With HSE06 hybrid DFT, we obtain for ordered Cs$_{0.5}$K$_{0.5}$S (space group No. 189) (remark: doubtful: it includes the strain energy of another functional's geometry) a ΔH$_{mix}$ relative to KS (P$\bar{6}$2m) and CsS (P$\bar{6}$2m) of 10.15 meV atom⁻¹.